We ran rev-vdW-DF2 on tin incorporated at one Al lattice site 5.3 Å beneath the Al3Ta(110) surface (Al-terminated) (remark: this method missed its lab check on pure metals) and found that its substitution energy (Sn taken from solid α-Sn, Al returned to solid Al) is 1.06 eV.

We ran ωB97X-D3(BJ) on the WCl4 + SiH3Cl abstraction channel of the gas-phase WCl5 + SiH3 reaction and found that its W-Cl distance (reacting bond in the first reactant) is 2.30 Å, its W-Cl Mayer bond order (reacting bond in the first reactant) is 1.10 and its Hirshfeld charge on the W in the first reactant is 0.51 e.

When the isolated neutral Ca–Y diatomic system (lowest electronic state found, classical scattering by the repulsive part of the potential, by centre-of-mass energy) is calculated with scalar-relativistic MP2 (remark: not checked against measurements; less sure, as one determinant describes the pair poorly), the momentum-transfer cross section (at 100 eV) is 4.33 Å², the momentum-transfer cross section (at 300 eV) is 2.55 Å² and the momentum-transfer cross section (at 1000 eV) is 1.28 Å².

We ran r²SCAN ΔSCF on r²SCAN+rVV10 geometries on a C atom (in C14H17Ru; bonded to H, 2 C and Ru; one of 8 alike) of the adsorbed product of the step Ru(EtCp)2 → C14H17Ru* + H* (Ru(EtCp)2 dissociates at a C-H bond of an ethyl's CH3) on (2×2) phase of fcc-site O on Ir(111) at 1/4 ML coverage (coverage 0.98 per nm²) (remark: its lab check passed, but had no case like this; the product may have lower forms; the hole is probably overscreened in this small cell; a charge-transfer final state, so the main line may lie higher) and found that its core-level C 1s binding energy (from the Fermi level, calibrated to one measured line) is 284.07 eV.

We ran scalar-relativistic PBE0 on an isolated pair of neutral Ni and Sb atoms (lowest electronic state found, head-on collision, by centre-of-mass energy) (remark: not checked against measurements) and found that its distance of closest approach (at 1 eV) is 1.854 Å, its distance of closest approach (at 3 eV) is 1.757 Å, its distance of closest approach (at 10 eV) is 1.571 Å, its distance of closest approach (at 30 eV) is 1.351 Å, its distance of closest approach (at 100 eV) is 1.096 Å and its distance of closest approach (at 300 eV) is 0.864 Å.

We ran rev-vdW-DF2//r²SCAN+rVV10 on H2 adsorbed on a full inhibitor layer of benzaldehyde (bound by benzaldehyde → C7H5O* + ½ H2; 2.0 per nm²) on bare Mo(110) (1.54 nm² cell) (remark: r2SCAN+rVV10 missed its lab check on layers' densities and losses) and found that its molecular adsorption energy (negative if bound) is -0.23 eV.

We ran r²SCAN-D4//ωB97X-D3(BJ) on F⁻ production by DEA to gas-phase CHF2I with CHFI as the neutral fragment (remark: not checked against measurements) and found that its thermochemical threshold energy at 0 K is 1.55 eV.

We ran r2SCAN on an O atom (bonded to 3 In; 2.92 Å from the defect) at an O vacancy holding one H (charge +1; as H on metal; the missing O was bonded to 3 In; nearest metals In at 1.6 Å, In at 2.2 Å, In at 2.4 Å, In at 3.1 Å and In at 3.8 Å) in amorphous In2O3 (remark: not checked against measurements; a learned potential made the glass; includes a lasting rearrangement of the glass; without the cell's charged background, about 0.2 eV higher per unit of positive charge; with the core hole its sign may differ) and found that its initial-state O 1s binding-energy shift (relative to its element's mean in the defect-free film) is 0.01 eV and its initial-state O 1s binding-energy shift (relative to the same atom without the defect) is 0.07 eV.